DFT results

A neutral Ag self-interstitial (Ag_i) in Ca2Pd3AgAs4 in P-4m2 (simulation box of 40 atoms) was studied in r2SCAN+D3(BJ)-ATM+SOC, where its DOS within ~0.4 eV of EF equals 0.335 states/eV per atom.

Within BEEF-vdW, Ta substituting for Al (Ta_Al) in purple plague (AuAl2) (1/32 substitution) (remark: doubtful) is found to have a DOS within ~0.4 eV of EF of 0.340 states/eV per atom.

Within rev-vdW-DF2, a two-dimensional crystal of ε-InSe (2 layers thick) is found to have an ionization potential (IP) of 5.8 eV.

A (100) slab of La3InSn3 in C2/m (11.4 Å thick layer) was studied in DFT (PBEsol), where its DOS within ~0.2 eV of EF equals 0.849 states/eV per atom.